First-principles data

With HSE06 on r²SCAN+rVV10 geometries, we obtain for a vacancy of oxygen at the 180-degree domain wall on (100) in polar orthorhombic (Pca21) HfO2 (unflipped tetragonal distortion, zero polar-layer shift across the wall, q = 0, defect at x = 0.25, y = 0.75, z = 0.25 of the nonpolar parent cell, 3-fold O site, areal density 1/(51 Å²) on the wall, wall migration with oxygen remaining in the same tetrahedral hole) (remark: not checked against measurements; depends on the cell's width) an energy barrier for moving the defect-free domain wall over the same wall area of 0.337 eV.
Calculations on wurtzite-structure Al0.75Sc0.25N with 2.08% of its cation sites occupied by La (fully relaxed Al35Sc12LaN48 supercell, one special quasi-random structure) with r²SCAN+rVV10 (remark: not checked against measurements) yield an a-axis lattice constant of 3.234 Å and a lattice constant c of 5.033 Å.
Calculations on the reaction Ru(C6H6)(chd) → Ru(C6H6)* + chd (with further changes of bonds; Ru(C6H6)(chd) = (benzene)(1,3-cyclohexadiene)ruthenium) on amorphous Al2O3 film surface with an areal OH density of 7.2/nm² (1.11 nm² surface unit cell) with rev-vdW-DF2//r²SCAN+rVV10 (remark: not checked against measurements; one patch of a glass that a learned potential made; other bonds change too; the slab has a lower form) yield a ΔE, separated reactants → adsorbed products of -0.22 eV, a reaction energy from the separated reactants to the separated products of 0.27 eV and a desorption energy E_des of the gas-phase product of 0.49 eV.
With r²SCAN, we obtain for an O vacancy (charge +1; the missing O was bonded to 3 In; nearest metals In at 2.0 Å, In at 2.1 Å, In at 2.5 Å, Ga at 3.4 Å and In at 3.4 Å) in amorphous In-Ga oxide (In:Ga = 1:1) (remark: not checked against measurements; a learned potential made the glass; this form is never the stable one in HSE06) a standard deviation of the full EPR spectrum due to In, Ga and H hyperfine splittings of 410.1 mT, an RMS field spread σ_B of the whole In, Ga and H EPR hyperfine pattern about its center of gravity (largest single-nucleus contribution excluded) of 53.6 mT and a spin participation ratio (as a fraction of a cell of about 180 atoms) of 0.038.
With r²SCAN, we obtain for a N atom occupying an O lattice site in hexagonal lanthanum oxide (substitutional site 1a, first coordination shell 6 × La and 6 × O, average site-to-neighbour distance 2.94 Å) (remark: the spin is unsure) an unpaired-electron count n_unp at a net charge of +3 of 2, an unpaired-electron count n_unp at a net charge of +2 of 1, an unpaired-electron count n_unp at a net charge of +1 of 0.0, an unpaired-electron count n_unp at a net charge of 0 of 1 and an unpaired-electron count n_unp at a net charge of -1 of 0.0.
Calculations on an H atom (neighbours Zn at 1.67 Å (which has 3 O), Zn at 1.75 Å (3 O), Zn at 2.17 Å (4 O); nearest O at 2.34 and 2.66 Å) at interstitial H (charge -1; as H on metal; nearest metals Zn at 1.7 Å, Zn at 1.8 Å, Zn at 2.2 Å, Zn at 2.7 Å and Zn at 2.9 Å) in amorphous phase of In-Ga-Zn-O with 1:1:4 cation stoichiometry with LAK on r²SCAN geometries (remark: such values missed their lab check, which had only other elements; a learned potential made the glass; usually not the lowest form at this charge; the sign means little, as η is near 1) yield a C_Q (e²qQ/h) of ²H of 0.046 MHz and a η_Q of 0.90.
Calculations on monoclinic IrBi2 [P21/c] (r²SCAN geometry, b < a < c setting) with HSE (remark: without dispersion, so weakly bound layers or chains may lie too far apart; its Fermi surface is small, so slight doping could change this greatly) yield a ⟨v_F⟩ of 4.19 ×10⁵ m/s.
Calculations on [Ti(C4H3O6)(OH)3(H2O)]²⁻ dissolved in water (distorted octahedral, singlet, ligand bound by 1 alcohol O and 1 carboxyl O, protonated at alcohol O; ligand, in any protonation state: L-tartrate) with B3LYP-D4/C-PCM with no outer waters yield a bond length from Ti to the ligand's alcohol O of 1.905 Å, a Ti–O_carboxyl bond distance of 2.114 Å, a minimum titanium–oxygen bond length to an OH ligand of 1.872 Å, a maximum Ti–OH bond distance of 1.893 Å and a titanium–water bond length of 2.335 Å.
With LAK + Boltzmann transport with a constant mean free path, we obtain for ThCr2Si2-type BaRh2As2 [I4/mmm] (relaxed using the r2SCAN functional) (remark: not checked against measurements) a transverse orbital magnetoresistance ratio averaged over three axes for field times mean free path of 100 T nm of 0.91 %, a transverse orbital magnetoresistance ratio averaged over three axes for field times mean free path of 1000 T nm of 32 %, an orbital LMR at B × MFP = 100 T nm (mean of three axes) of 0.37 % and an orbital LMR at B × MFP = 1000 T nm (mean of three axes) of 12 %.
With ωB97M-V//ωB97X-D3(BJ), we obtain for the gas-phase ion-pair formation e⁻ + RhF(CO)3 → Rh(CO)3⁺ + F⁻ + e⁻ (remark: not checked against measurements) a thermodynamic threshold energy at 0 K of 8.26 eV.
With transition-state theory on r²SCAN+rVV10, we obtain for MoOCl4 adsorbed on a full inhibitor layer of aniline (bound by aniline → C6H6N* + ½ H2; 2.6 per nm²) on bare Mo(110) (1.54 nm² cell, gas at 10 Pa) (remark: not checked against measurements; each molecule is taken to wait as the bound ion; the adsorbed precursor is ionized, so this holds only at about one per cell; with estimated vibrations) a log10(θ) at adsorption-desorption equilibrium for the intact molecule, 400 °C, reactions ignored of 0.0.
With r²SCAN+rVV10 on rescaled rev-vdW-DF2 geometries, we obtain for platinum substituted for one titanium atom lying 4.2 Å beneath the aluminum-terminated (110) surface of gamma TiAl (Miller indices refer to the four-atom cell) (remark: the same calculation in rev-vdW-DF2 missed its lab check on pure metals; the slab may have a lower magnetic state) a substitutional energy of Pt at the Ti site (μ_Pt and μ_Ti from the pure solids) of -0.86 eV.
With GGA-PBEsol, we obtain for a substitutional Pd impurity in copper (remark: this method missed its lab check) an elastic dipole P, with P_ij = P δ_ij (positive for expansion of the host) of 4.0 eV.
With HSE06 on r²SCAN geometries, we obtain for a Ga atom (bonded to 3 O and 1 H; to 4 O without the defect; 1.67 Å from the defect) at an O vacancy holding one H (charge +1; as H on metal; the missing O was bonded to 1 Ga and 2 Zn; nearest metals Ga at 1.7 Å, Zn at 2.0 Å, Ga at 3.0 Å, Zn at 3.1 Å and Ga at 3.7 Å) in low-density a-InGaZnO4 (ρ = 5.53 g/cm³) (remark: such values missed their lab check; a learned potential made the glass; the sign means little, as η is near 1) a ⁷¹Ga quadrupolar coupling constant C_Q of 15.1 MHz.
Calculations on the first transition state in the aqueous cleavage of the Ge-S bond of Ge(OH)3-SGeH3 (a cluster model of sulfur-passivated germanium) by water (3 further explicit waters, in pure water, associative path; at this point: Ge-O forms and 2 H transfers) with B3LYP-D4/C-PCM yield an interatomic distance r(Ge-S) for the bond to the departing group of 2.278 Å, a magnitude of the unstable-mode frequency of 626 1/cm, a forming Ge–O bond distance of 1.950 Å and an entering group–reaction centre–leaving group angle of 89 degrees.
Calculations on single V atom on freestanding pristine monolayer GaS with RPBE on r²SCAN+rVV10 geometries (remark: not checked against measurements; a trap on the path costs more to leave; assumes that the spin changes freely) yield a penetration barrier through the sheet from the landing site of 1.00 eV.
With HSE, we obtain for N interstitial within a freestanding 2H-MoSe2 monolayer (remark: the same atoms are lower as another defect; not checked against measurements) an uncharged-defect formation energy (μ from N2 gas) of 3.37 eV.
With ωB97M-V//ωB97X-D3(BJ), we obtain for gaseous Zn(OH)(acac) (name: (acetylacetonato)(hydroxo)zinc) a C 2p component of the MO emptied upon vertical ionization of 60 %, an O 2p component of the MO emptied upon vertical ionization of 34 % and an RMS radius of the vertically ionized orbital of 1.8 Å.
Calculations on the hexagonal ruthenium(20-21) surface [P63/mmc] (miscut from (10-10), no reconstruction, short first interlayer spacing on the terrace, lowest-energy step-edge termination (PBEsol), minimum coordination number 8 at Ru) with GGA-PBEsol (remark: not checked against measurements) yield an E_vac − E_F of 4.96 eV. In the lab, Ru (hcp, P63/mmc) shows a work function of 4.52 eV (photoelectric).
Calculations on O vacancy (V_O) in an MIM stack of amorphous Ta2O5 with TiN(001) electrodes, 5.2 more O atoms/nm² (at interface 1, 2.0 Å away from the last atomic plane of the electrode, bonded to 1×Ta and 1×Ti, 8.6×10¹³ cm⁻²) with HSE (remark: one site in one model) yield a Bader electron transfer from the defect to the electrode of 0.82.
With r²SCAN, we obtain for an ordered alloy with Zn on 1 of 16 Si sites in Si [Fd-3m] (neutral Si15Zn cell of symmetry F-43m, in tension along [111], other stresses relaxed) a min. Si-Si distance at max. stress (neighbors defined at zero strain) of 2.35 Å, a length of the longest original Si–Si bond at the stress maximum of 2.87 Å, a min. Si-Zn distance at max. stress (neighbors defined at zero strain) of 2.57 Å and a longest Si-Zn distance at maximum stress among pairs that are neighbours in the undeformed lattice of 2.58 Å.
With r²SCAN on r²SCAN+rVV10 geometries, we obtain for one N2 molecule in OSG network (SiCOH) of composition Si22C22O33H66 with as many CH3 groups as silicon atoms (guest in the most stable position of one cell, its centre 1.13 Å from the nearest atom of the empty glass, nearest guest–host pair N–H at 2.70 Å) (remark: not checked against measurements; the glass is a bond-switching model) an energy of solution from the gas phase (negative if energetically favourable) of 0.00 eV.
Calculations on a Re atom occupying a Zr lattice site in monoclinic zirconia [P21/c] (total magnetic moment 1 μB for q = +2 and 2 μB for q = +1) with r²SCAN + one-dimensional multiphonon theory with HSE06 coupling (remark: the host also self-traps holes; such values missed their lab check badly, and real capture can be far faster) yield a direct non-radiative multiphonon capture cross-section for holes at 300 K, defect initially in charge state +1 of 5.2e-19 cm².
Calculations on TiCl4/hydroxylated β-Ga2O3(010) with terminal and bridging OH coverages of 5.8 and 5.8 nm⁻² respectively (adsorbed as the whole molecule, 0.73 per square nanometre) with r²SCAN+rVV10 yield a length of the shortest adsorbate-to-surface Ti-O bond of 2.08 Å, a shortest O-H···Cl hydrogen bond length, from surface H to acceptor Cl of 2.14 Å and a largest Ti-Cl bond length change upon adsorption of 0.219 Å.